| Formula | Space group | Case | Method | Remark | Result |
|---|---|---|---|---|---|
| beta1-NiZn | P4/mmm | +3% uniaxial strain along [100] | r2SCAN meta-GGA | - | density of states N(E) averaged over approximately E_F ± 0.2 eV 0.299 states/eV per atom |
| iron disilicide (FeSi₂) | P6/mmm | - | DFT (PBE) | doubtful | density of states N(E) averaged over approximately E_F ± 0.2 eV 1.042 states/eV per atom; average electron speed at the Fermi level 2.755 10⁵ m/s; energy relative to the P4/mmm phase 733.8 meV per atom |